Calculated properties

gas-phase reaction Te(SH)2 → Te(SH) + SH / CCSD(T)//PBE0-D3(BJ) (remark: not checked against measurements) / bond-breaking enthalpy at 298 K: 213.0 kJ mol⁻¹
t-phase (P42/nmc) Hf₀.₅Zr₀.₅O₂ with Al and Si dopants on 6.25% and 3.12% of the cation sites and compensating vacancies on 1.56% of the O sublattice, stress-free, Zr₁₅Hf₁₄Al₂SiO₆₃ SQS supercell, one configuration / LDA (remark: not checked against measurements; the tetragonal cell is distorted, and is tetragonal only on average) / min(apc, bpc, cpc): 4.996 Å / length of the middle pseudocubic axis: 5.019 Å / maximum pseudocubic lattice parameter: 5.131 Å
CH₃NCH₂(ads) → CH₃NCH(ads) + H(ads) on tetragonal MoSi₂(110) (Mo/Si termination) / RPBE//rev-vdW-DF2 / ETS − EIS, with the adsorbed reactant as initial state: 0.63 eV / transition-state energy relative to the gas-phase reactant: -0.39 eV
4H-SiC (P63mc), interstitial O, net spin 1 μB at charge +1 and 0 μB at charge 0, in a metastable form at charge 0 / DD-r2SCAN (remark: such values missed their lab check) / effective harmonic phonon energy of the q = +1 potential energy curve in the +1/0 configuration coordinate diagram: 43 meV / reorganization energy in charge state 0, from the optimized geometry of charge state +1: 1.39 eV / S (q = 0, from the q = +1 geometry): 21 / effective harmonic phonon energy of the q = 0 potential energy curve in the +1/0 configuration coordinate diagram: 64 meV
vacant La site on the La-terminated (331) facet of Al₂La in the C15 structure, bulk-terminated, minimum-surface-energy termination / r2SCAN (remark: not checked against measurements; this ideal face wouldn't be stable in equilibrium) / Vineyard frequency prefactor, hop along [-110]: 7.3 THz / absolute value of the imaginary vibrational frequency at the transition state, along [-110]: 1.3 THz
HF-mediated Si–O bond scission in the SiO₂ model cluster Si(OSiH₃)(OH)₂-OH in water, with 3 extra explicit water molecules and 1 M etchant, via an associative route / ωB97M-V/SMD//B3LYP-D4 (remark: this method missed its lab check) / electronic energy of the reactant complex relative to the isolated reactants: -36.1 kJ mol⁻¹ / electronic energy of TS1 (Si–F bond formation and 2 H transfers) relative to the separated reactants: -10.8 kJ mol⁻¹ / relative electronic energy of the first intermediate (adduct, separated reactants = 0): -34.9 kJ mol⁻¹ / ΔE_elec of the H-transfer transition state TS2 vs. separated reactants: -11.5 kJ mol⁻¹ / electronic energy of the addition intermediate Int2 relative to the separated-reactant asymptote: -47.0 kJ mol⁻¹ / IM3 adduct electronic energy (vs. free reactants): -46.7 kJ mol⁻¹
an intermediate of the gas-phase protolysis MoO2I2 + N2H4 → MoO2(NH2NH)I + HI, singlet, whose only reacting bonds are the old H-N and the new Mo-N / ωB97X-D3(BJ) / hydrogen–iodine distance for the bond that the reaction forms: 2.28 Å / H–I Mayer BO (bond made in the reaction): 0.30
Ru(0001) surface with an adatom, reaction Ru* + 5 CO(g) → Ru(CO)5(g) at the added Ru atom (originally bonded to 3 Ru), simulation cell with a 1.57 nm² cross-section parallel to the surface / r2SCAN+rVV10 (remark: not checked against measurements) / overall reaction energy, normalised to the number of atoms removed: -5.36 eV